Relaxed structures from a DFT study of Be on Si's site next to interstitial F in SiC (P63mc); 4H polytype, on the Si site with 4 C at 1.89 to 1.90 Å

They can include metastable forms, forms that only their symmetry keeps from distorting, and reference structures, such as a clean host or a free molecule. Many lattices were held, and may come from another functional. Learned potentials proposed many of the starting structures, and made any amorphous part.

A supercell with the defect (1 Be, 80 C, 1 F and 79 Si atoms, charge -1), relaxed in r2SCAN:
161
Lattice="-6.1558 10.6622 0 7.6948 -2.6655 -10.0772 -12.3116 -5.3311 0" pbc="T T T"
Si -6.164 -5.328 -10.057
Si -3.074 -5.33 -10.057
Si 0.008 -5.331 -10.067
Si -7.698 -2.659 -10.07
Si -4.613 -2.661 -10.065
Si -1.528 -2.661 -10.071
Si 4.609 -2.669 -10.064
Si -9.228 -0.013 -10.064
Si -6.152 0 -10.075
Si 3.062 0.005 -10.073
Si -10.776 2.654 -10.057
Si -7.689 2.662 -10.062
Si -3.077 5.325 -10.076
Si -0.004 5.313 -10.065
C -0.007 -0.073 -8.337
C -1.559 2.681 -8.252
C 1.573 2.698 -8.287
C -6.163 -5.329 -8.175
C -3.081 -5.332 -8.175
C -7.693 -2.664 -8.182
C -4.615 -2.662 -8.181
C -1.542 -2.666 -8.182
C 1.541 -2.668 -8.189
C 4.612 -2.664 -8.18
C -9.23 0.002 -8.178
C -6.151 0 -8.188
C -3.071 0.003 -8.193
C 3.064 0.006 -8.184
C -10.777 2.662 -8.175
C -7.693 2.665 -8.179
C -4.615 2.662 -8.189
C -6.153 5.329 -8.183
C -3.075 5.332 -8.186
C -0.004 5.326 -8.181
Be -0.004 1.784 -8.091
Si -4.623 -6.221 -7.552
Si -6.161 -3.547 -7.555
Si -3.073 -3.548 -7.557
Si 0 -3.549 -7.563
Si -7.694 -0.89 -7.558
Si -4.603 -0.88 -7.562
Si -1.493 -0.857 -7.598
Si 1.486 -0.86 -7.597
Si 4.597 -0.882 -7.555
Si -9.234 1.771 -7.556
Si -6.148 1.778 -7.561
Si -3.031 1.792 -7.588
Si 3.025 1.802 -7.588
Si -7.693 4.443 -7.556
Si -4.611 4.439 -7.564
Si -1.533 4.396 -7.583
Si 1.53 4.394 -7.588
Si -3.086 7.106 -7.562
Si -0.008 7.097 -7.555
F 0.191 1.447 -6.601
C -7.709 -6.215 -5.659
C -6.159 -3.55 -5.659
C -9.256 -3.541 -5.658
C -3.077 -3.547 -5.663
C -10.777 -0.901 -5.663
C -7.691 -0.886 -5.662
C -4.607 -0.883 -5.667
C -1.516 -0.866 -5.661
C 1.51 -0.87 -5.658
C -12.319 1.773 -5.66
C -9.237 1.776 -5.664
C -6.152 1.777 -5.667
C -3.065 1.782 -5.669
C -10.779 4.444 -5.661
C -7.697 4.444 -5.666
C -4.618 4.443 -5.667
C -1.543 4.436 -5.665
C -6.158 7.11 -5.667
C -3.085 7.113 -5.662
C 0.007 1.783 -5.195
Si -6.164 -5.33 -5.041
Si -7.7 -2.663 -5.04
Si -4.615 -2.659 -5.042
Si -1.534 -2.656 -5.045
Si -9.236 -0.002 -5.048
Si -6.147 0 -5.046
Si -3.065 0.006 -5.044
Si 3.058 0.009 -5.042
Si -10.778 2.663 -5.042
Si -7.694 2.665 -5.046
Si -4.612 2.665 -5.048
Si -1.597 2.704 -4.96
Si -9.235 5.335 -5.044
Si -6.155 5.333 -5.046
Si -3.08 5.333 -5.047
Si -0.003 5.323 -5.042
Si -4.624 8.007 -5.044
Si -1.545 7.999 -5.039
Si -10.711 -2.618 -4.912
Si -0.004 -0.07 -4.873
C -4.614 -2.663 -3.157
C -9.237 -0.006 -3.16
C -6.146 -0.004 -3.164
C -10.777 2.661 -3.159
C -7.694 2.661 -3.167
C -4.61 2.663 -3.159
C -12.317 5.329 -3.156
C -9.237 5.33 -3.165
C -6.152 5.332 -3.164
C -3.073 5.326 -3.157
C -7.693 7.995 -3.152
C -4.618 7.998 -3.152
C -9.24 -5.329 -3.144
C -10.747 -2.652 -3.055
C -7.693 -2.664 -3.145
C -12.311 -0.005 -3.146
C -3.072 0 -3.147
C -13.854 2.665 -3.149
C -1.549 2.67 -3.087
C -0.001 -0.042 -3.03
Si -10.763 -4.45 -2.469
Si -7.695 -4.443 -2.515
Si -12.31 -1.768 -2.479
Si -9.212 -1.765 -2.476
Si -6.15 -1.778 -2.519
Si -3.075 -1.78 -2.516
Si -13.85 0.887 -2.516
Si -10.77 0.887 -2.518
Si -7.691 0.876 -2.545
Si -4.615 0.888 -2.52
Si -1.547 0.88 -2.474
Si -15.392 3.553 -2.514
Si -12.311 3.553 -2.52
Si -9.236 3.552 -2.534
Si -6.152 3.552 -2.535
Si -3.09 3.56 -2.491
Si -10.776 6.221 -2.53
Si -7.697 6.216 -2.529
Si -4.607 6.221 -2.533
Si -6.156 8.85 -2.466
C -7.692 0.857 -0.679
C -9.237 3.551 -0.66
C -6.152 3.552 -0.661
C -10.783 6.224 -0.653
C -4.596 6.228 -0.66
C -10.77 -4.447 -0.588
C -12.313 -1.776 -0.595
C -9.224 -1.775 -0.595
C -6.15 -1.78 -0.625
C -13.846 0.887 -0.621
C -10.768 0.885 -0.624
C -4.616 0.889 -0.624
C -1.543 0.887 -0.593
C -15.388 3.555 -0.619
C -12.309 3.553 -0.626
C -3.085 3.558 -0.605
C -13.852 6.219 -0.62
C -7.696 6.219 -0.65
C -9.231 8.884 -0.621
C -6.155 8.865 -0.589
Si -7.695 2.633 -0.055
Si -6.16 -0.001 -0.004
Si -10.761 2.669 -0.004
Si -12.306 5.332 0
Si -9.245 5.333 -0.015
Si -6.138 5.34 -0.029
